Compound, Space group, Case, Method, Remark, Result
cubic yttrium zirconium nitride (YZrN₂), #227, -, DFT-r2SCAN, -, "lowest principal plasma energy 5.52 eV; median-to-maximum ratio of the plasma frequencies along the three principal axes 1; total solar absorptance of a smooth, flat surface 30 %; light transmittance τv of a layer of thickness 200 nm under daylight illumination 5 %; LSPR quality factor −ε′/ε″ (λ = 555 nm) 1.90; spectral reflectance at 555 nm 62 %"
orthorhombic UBa₂LiO₄N, #67, -, DFT-r2SCAN, -, shear modulus 32 GPa; Young's modulus 85 GPa
cubic lanthanum silicide (La₄Si₃), #220, -, DFT-HSE06, -, theoretical band-gap energy 0.00 eV
Ti2Ta2O9, C2/m, -, DFT-r2SCAN, -, bulk modulus K 118 GPa
orthorhombic GaLiB₂O₅, #46, -, DFT-r2SCAN, -, magnetic moment per atom 0.00 μB per atom
NaTl6In7S14, R-3, temperature: 300, DFT-r2SCAN, -, lattice contribution to the c-axis thermal conductivity at 300 K from Boltzmann transport theory at the r2SCAN level 0.69 W m⁻¹ K⁻¹
rhombohedral indium molybdenum oxide (InMoO₃), #148, -, DFT-HSE06, -, theoretical direct gap Eg^dir 2.14 eV; density ρ 7.02 g/cm3
monoclinic Bi₂SnZnCs₄Te₂, #12, -, DFT-r2SCAN, -, "phononic thermal conductivity κph parallel to the crystallographic a axis at 300 K from the BTE at the r2SCAN level 0.22 W m⁻¹ K⁻¹; lattice contribution to the thermal conductivity along b at 300 K (Boltzmann transport, r2SCAN meta-GGA) 0.65 W m⁻¹ K⁻¹; lattice contribution to the c-axis thermal conductivity at 300 K from Boltzmann transport theory at the r2SCAN level 0.26 W m⁻¹ K⁻¹; phonon mean free path at 50% cumulative lattice thermal conductivity at 300 K (BTE, r2SCAN) 14.8 nm; direction-averaged phonon thermal conductivity of the isotopically pure crystal at 300 K from the Boltzmann transport equation with r2SCAN 0.38 W m⁻¹ K⁻¹; four-phonon contribution to the total scattering rate of heat-carrying phonons at 300 K (BTE, r2SCAN) 11.5 %"
SiSe4, I-42d, -, r2SCAN+rVV10, -, V/N 26.4 Å³ per atom
rhombohedral Hf₃YKCN₄, #160, -, DFT-r2SCAN, -, density ρ 8.80 g/cm3; energy above the lowest-energy combination of other phases 89 meV atom⁻¹; E_coh 6.59 eV/atom
inverse spinel Mg2SnO4, Imma, -, DFT-r2SCAN, -, bulk modulus K 147 GPa
monoclinic iron platinum antimonide (FePtSb₆), #12, -, DFT-r2SCAN, -, magnetic moment per atom 0.00 μB per atom
epsilon-Bi₂O₃(1 2 0) surface, -, -, r2SCAN+rVV10, -, γ_surf 0.50 J/m2
cubic Os-Ti-Al compound Os₂TiAl(1 1 0) surface, #225, -, DFT-r2SCAN, -, work function 4.83 eV
orthorhombic GaTlSiO₄, #33, temperature: 300, "Boltzmann equation in PET-MAD, on a structure that the potential relaxed and DFT didn't", -, "MLIP-BTE fraction of phonon thermal conductivity arising from intermode tunneling at 300 K 38.70 %; relative contribution of four-phonon processes to the scattering of heat-carrying modes at 300 K, from the Boltzmann transport equation with a machine-learned potential 17.2 %; phonon mean free path at 50% cumulative lattice thermal conductivity at 300 K (BTE, machine-learning potential) 3.1 nm; κ_lat (a axis, 300 K, MLIP-BTE) 0.88 W m⁻¹ K⁻¹; κL along b at 300 K (BTE, MLIP) 0.74 W m⁻¹ K⁻¹; c-axis lattice thermal conductivity at 300 K from the Boltzmann transport equation with a machine-learned potential 0.81 W m⁻¹ K⁻¹"
orthorhombic copper platinum oxide (CuPtO₂), #53, "temperature: 300, mass of: Pt, mass: 106.4", "Boltzmann equation in PET-OMat, on a structure that the potential relaxed and DFT didn't, with Pt's mass set to 106.4", without scattering by spins, "b-axis lattice thermal conductivity κ_lat at 300 K with mass substitution on one element (machine-learned interatomic potential, phonon BTE) 20.69 W m⁻¹ K⁻¹; c-axis lattice thermal conductivity κl at T = 300 K from Boltzmann transport with a machine-learning force field (MLFF) and a modified mass for one atomic species 24.97 W m⁻¹ K⁻¹"